First-principles data

formula & symmetry & method & remark & formation energy [eV per atom] \\
\hline
W2Mo3N5 & P-6m2 & PET-MAD-S 1.6 (machine-learned potential) & - & -0.35 \\
La2YMn4Sn4 & Immm & PET-OMat-S (machine-learned potential) & not the ground state & -0.33 \\